## PtIr₃GeSi₃ (Pm)
DFT (PBE) results
mean Ir-site bond distance (CN = 10): 2.687 Å

## Pt₃IrSi₄ (Pm)
DFT (PBE) results
mean Ir-site bond distance (CN = 10): 2.655 Å